With r²SCAN, we obtain for kesterite-type Cu2ZnSnS4 an ε_inf of 9.27, an ionic permittivity of 2.52, a refraction index of 3.04, a Δn of 0.035, a sub-bandgap reflectance of 0.256 and an electronic polarizability αe of 27.8 Å³ per formula unit. As measured, it has an electronic permittivity of 6.95 (Sellmeier extrapolation to infinite wavelength, spectroscopic ellipsometry) and a refractive index of 2.715 (at 400 nm, 300 K, spectroscopic ellipsometry).
Calculations on Li2ZnGeO4 (Pc) with HSE yield an ε_inf of 2.96, a refraction index of 1.72, a Δn of 0.026, a sub-bandgap reflectance of 0.070 and an electronic polarizability αe of 8.13 Å³ per formula unit.
With HSE, we obtain for monoclinic ZnAl4O7 (zinc aluminum oxide) (No. 15) an ε_inf of 2.73, a refraction index of 1.65, a Δn of 0.038, a sub-bandgap reflectance of 0.061 and an electronic polarizability αe of 11.9 Å³ per formula unit.
With HSE, we obtain for layered Li2Ti3O7 an ε_inf of 4.20, a refraction index of 2.05, a Δn of 0.222, a sub-bandgap reflectance of 0.118 and an electronic polarizability αe of 16.1 Å³ per formula unit.
Calculations on monoclinic Eu(SO4)(OH) (No. 14) with r2SCAN and HSE06 yield an ε_inf of 3.05, an ionic permittivity of 8.00, a refraction index of 1.75, a Δn of 0.020, a sub-bandgap reflectance of 0.074 and an electronic polarizability αe of 8.67 Å³ per formula unit.
Calculations on monoclinic ZrVO4F (No. 12) with HSE yield an ε_inf of 3.88, a refraction index of 1.97, a Δn of 0.106, a sub-bandgap reflectance of 0.106 and an electronic polarizability αe of 11.0 Å³ per formula unit.
Calculations on Sr2ZnRhO6 (P21/c) with HSE yield an ε_inf of 7.43, a refraction index of 2.73, a Δn of 0.033, a sub-bandgap reflectance of 0.215 and an electronic polarizability αe of 19.9 Å³ per formula unit.
With r2SCAN and r2SCAN+rVV10, we obtain for hexagonal WMoS4 (tungsten molybdenum sulfide) (No. 187) an ε_inf of 11.2, an ionic permittivity of 0.06, a refraction index of 3.35, a Δn of 1.375, a sub-bandgap reflectance of 0.292 and an electronic polarizability αe of 20.0 Å³ per formula unit.
Calculations on Zn2InPN4 (Pmn21) with HSE yield an ε_inf of 5.08, a refraction index of 2.25, a Δn of 0.068, a sub-bandgap reflectance of 0.149 and an electronic polarizability αe of 12.7 Å³ per formula unit.
Calculations on Sr6Ni5O15 (R32) with HSE yield an ε_inf of 4.88, a refraction index of 2.21, a Δn of 0.465, a sub-bandgap reflectance of 0.142 and an electronic polarizability αe of 43.4 Å³ per formula unit.
Calculations on K2TeOF4 (Cmcm) with r²SCAN (remark: has imaginary modes) yield an ε_inf of 2.31, a refraction index of 1.52, a Δn of 0.039, a sub-bandgap reflectance of 0.042, an electronic polarizability αe of 10.1 Å³ per formula unit and a maximum polar-mode LO frequency ωLO of 878 cm^-1.
With HSE, we obtain for scheelite-type AgTcO4 an ε_inf of 4.42, a refraction index of 2.10, a Δn of 0.017, a sub-bandgap reflectance of 0.126 and an electronic polarizability αe of 10.3 Å³ per formula unit.
Calculations on monoclinic Ag2Ga2SeS3 (No. 5) with HSE yield an ε_inf of 6.05, a refraction index of 2.46, a Δn of 0.071, a sub-bandgap reflectance of 0.178 and an electronic polarizability αe of 26.7 Å³ per formula unit.
Calculations on α-Cu(NO3)2 with r2SCAN and HSE06 yield an ε_inf of 2.52, an ionic permittivity of 1.76, a refraction index of 1.59, a Δn of 0.114, a sub-bandgap reflectance of 0.052 and an electronic polarizability αe of 9.49 Å³ per formula unit. In the lab, Cu(NO3)2 (phase not stated) shows a refractive index of 1.734 (at 589 nm, greatest principal value).
Calculations on rhombohedral GaCr3HfSe8 (gallium chromium hafnium selenide) (No. 160) with HSE yield an ε_inf of 8.78, a refraction index of 2.96, a Δn of 0.087, a sub-bandgap reflectance of 0.245 and an electronic polarizability αe of 50.6 Å³ per formula unit.
With HSE, we obtain for BeCr2O4 (Pnma) an ε_inf of 4.46, a refraction index of 2.11, a Δn of 0.070, a sub-bandgap reflectance of 0.128 and an electronic polarizability αe of 8.11 Å³ per formula unit.